Computed values

transition-state theory on r²SCAN+rVV10 predicts that MoCl5 adsorbed on a full inhibitor layer of benzenethiol (bound by PhSH + OH* → C6H5S* + H2O; 2.7 per nm²) on a-Al₂O₃ (7.2 OH/nm²) (1.11 nm² cell) (remark: not checked against measurements; one patch of a glass that a learned potential made; the slab has a lower form; with estimated vibrations) has an Arrhenius activation energy for molecular desorption (400 °C) of 1.58 eV, a log10 A (s⁻¹), molecular desorption, 400 °C of 19.4, a log10 k_des (k_des in s⁻¹) for desorption of the intact molecule at 250 °C of 4.2, a log10 k_des (k_des in s⁻¹) for desorption of the intact molecule at 400 °C of 7.6 and a log10 k_des (k_des in s⁻¹) for desorption of the intact molecule at 550 °C of 9.7.

transition-state theory on ωB97M-V//r²SCAN+rVV10 gives trichloro(cyclopentadienyl)hafnium adsorbed on a full inhibitor layer of (dimethylamino)trimethylsilane (bound by SiMe3(NMe2) + H* → SiC3H9* + C2H7N; 2.8 per nm²), less one molecule per cell, on a-SiO₂ (4.1 OH/nm²) (1.45 nm² cell) (remark: not checked against measurements; one patch of a glass that a learned potential made; the slab has a lower form; with estimated vibrations) an Arrhenius activation energy for molecular desorption (250 °C) of 0.73 eV, a log10 k_des (k_des in s⁻¹) for desorption of the intact molecule at 150 °C of 9.0, a log10 k_des (k_des in s⁻¹) for desorption of the intact molecule at 250 °C of 10.7 and a log10 k_des (k_des in s⁻¹) for desorption of the intact molecule at 350 °C of 11.8.

transition-state theory on rev-vdW-DF2//r²SCAN+rVV10 predicts that tetrakis(dimethylamido)hafnium adsorbed on a full inhibitor layer of 3-hexyne (bound by hexyne + H* → C6H11*; 2.5 per nm²), less one molecule per cell, on a-HfO₂ (6.7 OH/nm²) (1.19 nm² cell) (remark: not checked against measurements; one patch of a glass that a learned potential made; with estimated vibrations) has an Arrhenius activation energy for molecular desorption (250 °C) of 0.74 eV, a log10 k_des (k_des in s⁻¹) for desorption of the intact molecule at 150 °C of 10.2, a log10 k_des (k_des in s⁻¹) for desorption of the intact molecule at 250 °C of 11.9 and a log10 k_des (k_des in s⁻¹) for desorption of the intact molecule at 350 °C of 13.1.

transition-state theory on optB88-vdW//r²SCAN+rVV10 predicts that MoO2Cl2 adsorbed on a full inhibitor layer of butanal (bound by butanal → C4H7O* + ½ H2; 3.8 per nm²), less one molecule per cell, on Ru(0001) (clean surface) (1.57 nm² cell) (remark: not checked against measurements; with estimated vibrations) has an Arrhenius activation energy for molecular desorption (400 °C) of 2.65 eV, a log10 k_des (k_des in s⁻¹) for desorption of the intact molecule at 250 °C of -8.2, a log10 k_des (k_des in s⁻¹) for desorption of the intact molecule at 400 °C of -2.4 and a log10 k_des (k_des in s⁻¹) for desorption of the intact molecule at 550 °C of 1.2.